Compound, Case, Functional, Remark, Result
"hydroxylated monoclinic HfO2(-111), with 2.3 terminal OH and 2.3 bridging OH per nm²", "band of the Si-O stretch of O bonded to Hf and Si (one mode per cell) at the reacting site after the step O-H* + Si(nPr)Cl3 → O-Si(nPr)Cl2* + HCl, 1.3 nm² cell", rev-vdW-DF2, not checked against measurements; the product may have lower forms, per-cell infrared absorption intensity for light polarized normal to the surface 83 km/mol
α-quartz silicon(IV) oxide, Ag-for-Si substitution, r2SCAN meta-GGA, -, Bader charge of the Ag atom in charge state +3 1.26 e